Calculated properties

crystal, space group, case, theory, remark, on-site force constant of Sc (softest direction) [eV/Å²], on-site force constant of Sc (intermediate direction) [eV/Å²], on-site force constant of Sc (stiffest direction) [eV/Å²]
3C-SiC, F-43m, "Sc on C's site, charge +1, Sc relaxed off the site, like an interstitial beside a vacancy", HSE, "from a small supercell, whose images affect the defect strongly", 24.9, 32.6, 32.6